Crystal  Symmetry  Case  Theory  Remark  Result
MnSb2O4  P42/mbc  (210) surface, ending in 2 O (out of SbO2) over Sb (out of SbO2), Sb (out of SbO), O, O (out of SbO) and 2 Mn, from the bulk band edges  HSE06 hybrid DFT  -  E_vac − E_VBM 6.3 eV
ε-tantalum nitride  P-62m, no. 189  dilute niobium atom occupying a tantalum lattice site  r2SCAN meta-GGA  -  dissolution energy at saturation 0.01 eV; volume change 0.1 Å³ per solute atom
β-silicon nitride  P63/m, no. 176  silicon–aluminum defect pair (Si_N–Al_Si)  HSE06 hybrid DFT  shallow levels aren't counted  most negative thermodynamically stable charge state -2 e
Ni3V2O8  Cmce  (010) surface, ending in half a plane of NiO2 over NiVO2  r²SCAN+U  -  surface energy γ 1.4 J/m2
B2 W0.5Mo0.5  Pm-3m, no. 221  -  r2SCAN meta-GGA  -  DOS at EF with SOC 0.43 per eV per atom
monoclinic O6 Si2 W1(110) slab  C2/c, no. 15  O-terminated, with WO beneath, from the bulk band edges  HSE06 hybrid DFT  -  E_vac − E_CBM 3.5 eV
tetragonal Cd1 Cs1 H5 Rb2  I4/mcm, no. 140  -  r²SCAN with HSE06 band edges  -  p-type pinning energy E_pin(p) − E_VBM 1.85 eV; n-type pinning energy below the conduction band minimum 0.45 eV
Cd2TeSe  P-4m2  V on Cd's site  r²SCAN+rVV10 with HSE06 band edges  further charges may be stable  full width at half maximum of the emission band at room temperature for hole capture at charge 0 0.29 eV